Calculated properties

[r2SCAN ΔSCF] amorphous oxide with a metal composition of In:Ga:Zn = 1:1:2, Zn atom (neighbours O at 1.97, 1.99 and 2.01 Å; H at 1.70 Å; nearest metal Zn at 2.60 Å; 1.7 Å from the defect) at an O vacancy with one H 4.8 Å away (charge -1; as H on metal; the missing O was bonded to 1 In and 2 Zn; the metals nearest to the vacant site are In at 1.4 Å, Zn at 2.0 Å, Zn at 2.5 Å, Zn at 3.1 Å and Zn at 3.3 Å) (remark: not checked against measurements; a learned potential made the glass; metals trap two of the electrons, and in HSE06 such forms are almost never as stable as charge +1; without the cell's charged background, about 0.2 eV higher per unit of positive charge): Zn 2p core-level binding energy shift relative to the Zn average in the defect-free film = -0.01 eV
[LAK ΔSCF on r2SCAN geometries] amorphous In-Zn-O with In:Zn = 2:1, Zn atom (neighbours O at 2.00, 2.03, 2.10 and 2.13 Å; H at 1.91 Å; nearest metal In at 2.97 Å; 1.91 Å from the defect) at interstitial H (charge -1; as H on metal; nearest metals Zn at 1.9 Å, In at 2.0 Å, Zn at 2.1 Å, Zn at 2.8 Å and In at 3.3 Å) (remark: not checked against measurements; a learned potential made the glass; usually not the lowest form at this charge; without the cell's charged background, about 0.2 eV higher per unit of positive charge): Zn 2p core-level binding energy shift relative to the Zn average in the defect-free film = -0.08 eV